First-principles data

1. AsS2 (C2/m): r2SCAN+rVV10 energy of formation -0.1 eV/atom
2. Sr4Ni3O9 (strontium nickel oxide) (P321): r2SCAN+U energy of formation -2.1 eV/atom
3. double perovskite Ca2AlTaO6: r2SCANh energy of formation -3.4 eV/atom
4. Ag2HgSnTeS3 (P1): r²SCAN energy of formation -0.3 eV/atom
5. MgB (magnesium boride) (R-3m): r²SCAN energy of formation -0.1 eV/atom
6. intermetallic NpPd8 (I4/mmm): r²SCAN energy of formation -0.4 eV/atom
7. CuGa3As2Se2 (P-4m2): r2SCANh energy of formation -0.5 eV/atom
8. Ga4SnAs2Se (I-42m): r2SCAN+rVV10 energy of formation -0.3 eV/atom
9. Ni21Ge2B6 (Fm-3m): r²SCAN energy of formation -0.3 eV/atom
10. pentamagnesium digallide (Ibam): r²SCAN energy of formation -0.1 eV/atom; vs expt.: formation enthalpy = -76.3 kJ/mol (referred to solid Mg and solid Ga)
11. zinc-blende ZnSe (F-43m): HSE energy of formation -0.9 eV/atom; vs expt.: formation enthalpy = -0.848 eV/atom (stilleite, 298 K)
12. Ho4SeS2 (R-3m): r²SCAN energy of formation -1.9 eV/atom
13. murdochite-type Ni6MnO8: r²SCAN energy of formation -1.4 eV/atom
14. ZrNbC2 (C2/m): r²SCAN energy of formation -0.8 eV/atom
15. intermetallic Fe3Sn4 (C2/m): r²SCAN energy of formation 0.1 eV/atom
16. Mo5B3 (I4/mcm): r²SCAN energy of formation -0.4 eV/atom
17. NiGaW2O8 (nickel gallium tungsten oxide) (Pc): r2SCAN+U energy of formation -2.0 eV/atom
18. Ag2SnTe2Se (Cmc2_1): r2SCAN+rVV10 energy of formation -0.2 eV/atom
19. NaZn2GaTe4 (sodium zinc gallium telluride) (I-42m): r2SCANh energy of formation -0.6 eV/atom
20. Ge2ON2 (Cmc2_1): r²SCAN energy of formation -0.7 eV/atom
21. Ca2PtO4 (calcium platinum oxide) (Pbam): HSE energy of formation -2.0 eV/atom
22. intermetallic LaCdGa (C2/m): r²SCAN energy of formation -0.6 eV/atom
23. CuIn3Sb2Se2 (P-4m2): r²SCAN energy of formation -0.4 eV/atom
24. ordered Cd0.2Zn0.8Se0.8S0.2 (R3m): HSE energy of formation -0.9 eV/atom
25. intermetallic Nb2Sn (P6_3/mmc): r²SCAN energy of formation -0.1 eV/atom
26. ZrSi2O6 (C2/c): r²SCAN energy of formation -3.2 eV/atom
27. NaHo4S5 (Immm): r²SCAN energy of formation -2.2 eV/atom
28. Zn2Ni3O8 (zinc nickel oxide) (C2/m): r2SCAN+U energy of formation -1.0 eV/atom
29. Bi2MgNb2O9 (I4/mmm): r2SCAN+rVV10 energy of formation -2.3 eV/atom
30. oxalonitrile (Pbca): r2SCAN+rVV10 energy of formation 0.7 eV/atom
31. ordered Mg0.25Hg0.75S (I-42m): r²SCAN energy of formation -0.6 eV/atom
32. LiTa3O8 (C2/c): r2SCAN+rVV10 energy of formation -3.1 eV/atom